Calculated properties

(0001) LaF₃, ligand transfer F* + Al(CH3)3 → CH3* + AlF(CH3)2, which hands CH3 to a top La atom (originally bonded to 9 F; already with 1 CH3 in place of as many F), A = 1.33 nm² per surface cell; r2SCAN+rVV10 (remark: the ligand ends on another atom); C-La distance in the product between the atoms that were meant to bond 3.77 Å